DFT results

YF3, Fe migration by the interstitial mechanism, orthorhombic, charge +3, unpaired electrons: 5 by RPA+ on HSE06's orbitals (remark: this method missed its lab check) => E_mig for diffusion along [0 1 0] 1.90 eV
rhombohedral lithium tantalate in R3c, In_i diffusion, +3 charge state by DFT-r2SCAN => Em in the (0 0 1) plane 3.65 eV, Em (3D, upper bound) 4.21 eV
scheelite-type CaMoO4 in I41/a, Ca migration by the interstitial mechanism, charge: 2, path: the easiest by HSE06 on a learned potential's paths => migration barrier 0.49 eV
wurtzite aluminum nitride, diffusion of the Zn_Al-v_Al complex, -4 charge state by DFT-HSE06 (remark: The guest and the vacancy have formal charges of one sign, so they may repel, and be kept together only by the definition; this method missed its lab check) => Em in the (0 0 1) plane 2.40 eV
bulk 2H-molybdenum disulfide, Ru_i diffusion, neutral by RPA+ on r²SCAN's orbitals (remark: At the highest saddle the closed shell isn't the lowest electronic state; If the spin changes on the way, to 2 unpaired electrons, the barrier in r2SCAN could be as low as 0.87 eV; If the spin changes on the way, to 2 unpaired electrons, the barrier in HSE06 could be as low as 0.78 eV; r2SCAN's gap at that k-point is only 0.34 eV in one structure, and the RPA is unsure at small gaps; this method missed its lab check) => Em in the (0 0 1) plane 1.04 eV
bixbyite yttrium oxide, Y vacancy hopping, -3 charge state by DFT-r2SCAN (remark: not checked against measurements) => migration barrier for the second-shortest hop (3.53 Å) 2.86 eV
ordered zinc blende Si0.5Ge0.5, Zr_i diffusion, +1 charge state, unpaired electrons: 3 by DFT-HSE06 (remark: If the spin changes on the way, to 1 unpaired electrons, the barrier in r2SCAN could be as low as 1.99 eV; If the spin changes on the way, to 1 unpaired electrons, the barrier in HSE06 could be as low as 2.05 eV) => migration energy for three-dimensional diffusion 2.49 eV
hexagonal boron nitride in P63/mmc, Cr_i diffusion, +1 charge state, unpaired electrons: 5 by DFT-HSE06 => Em in the (0 0 1) plane 0.13 eV